Calculated properties

Hf3Zr6O (Cmc2_1) by r2SCAN => (ρλ)_max (worst transport axis) 44.5 ×10⁻¹⁶ Ω m²
Y2ZnIn2 (C2/m) by r2SCAN => (ρλ)_max (worst transport axis) 30.1 ×10⁻¹⁶ Ω m², transport spin polarization Pt 12 %
La3SnTe2 (C2/c) by r2SCAN+rVV10 => (ρλ)_max (worst transport axis) 33.9 ×10⁻¹⁶ Ω m²
NbIrAl2 (P4/mmm) by r2SCAN => (ρλ)_max (worst transport axis) 15.2 ×10⁻¹⁶ Ω m²